Computed values

HSE06 ΔSCF on r²SCAN+rVV10 geometries predicts that a surface Al atom (bonded to F and 4 O, and to Cl of the adsorbate; 1.9 Å below the adsorbate-free surface's top heavy atom) beside intact adsorbed Cl2 on amorphous Al2O3 with 7.2 F per nm² (coverage 0.90 per nm²) (remark: its lab check passed, but had no case like this; one small patch, and a learned potential made the glass; the surface is metastable, as it has a lower form) has an Al 2p3/2 relative binding energy (substrate line set to zero) of 0.75 eV.